Formula & Symmetry & System & Theory & Remark & Result \\
\hline
ordered Ga$_{0.2}$Al$_{0.8}$As$_{0.2}$Sb$_{0.8}$ & R3m & - & vdW-DF-cx & doubtful: it includes the strain energy of another functional's geometry & formation energy from the elements -0.14 eV per atom \\
ordered In$_{0.5}$Ga$_{0.5}$Se & P$\bar{1}$ & - & HSE12s & - & conduction-band effective mass 0.16 m₀ \\
SrNi2Sb2 & P4/nmm & neutral Sr vacancy, 30-atom cell, from the pure elements & MS0 & doubtful: it includes the strain energy of another functional's geometry & E$_{form}$ 3.43 eV \\
ScAuIn$_{5}$ intermetallic & P4/mmm & - & r2SCAN+rVV10 & - & electronic density of states near the Fermi level (within about 0.4 eV) 0.413 states/eV per atom \\
ScAu$_{5}$ intermetallic & P$\bar{6}$2m & copper incorporated on the gold sublattice (Cu$_\text{Au}$) (next to 10 Au and 2 Sc), site fraction 1/30 & HSE & doubtful: it includes the strain energy of another functional's geometry & substitutional energy 0.04 eV \\
Sc$_{2}$CoGa intermetallic & P4/mmm & aluminum incorporated on the cobalt sublattice (Al$_\text{Co}$), site fraction 1/8 & r²SCAN & - & electronic density of states near the Fermi level (within about 0.4 eV) 0.419 states/eV per atom; spin polarization near the Fermi level 20.29 %; net spin magnetisation per cell 5.95 μB; maximum spin magnetic moment on a single atom 1.560 μB \\
Cd2SnO4 & C2/m & (100) surface, 10.0 Å film & r2SCAN+rVV10 & - & surface energy per unit area 0.89 J/m² \\
Sr2Ca4La & P3m1 & (11-20) surface, 3.9 Å film & HSE & - & electron work function 2.73 eV \\
manganese(II) fluorosulfate (MnS$_{2}$O$_{6}$F$_{2}$) & P$\bar{3}$ & - & r2SCAN+rVV10 & doubtful & hole effective mass (harmonic mean over directions) 5.689 m₀ \\
La2Sn2O7 & Fd-3m & Ge substituting for O (next to 2 Sn), 1 in 28 & DD-RSH-CAM & - & calculated energy gap between occupied and unoccupied states 2.441 eV \\
yttrium scandium nitride YScN$_{2}$ & I4$_{1}$/amd & - & PET-OMAD-S+D3(BJ) (machine-learned potential) & - & cell volume per atom 12.5 Å³ per atom \\
cesium lutetium silver fluoride Cs$_{2}$LuAgF$_{6}$ & Fm$\bar{3}$m & - & N12-SX & - & calculated bandgap 4.82 eV \\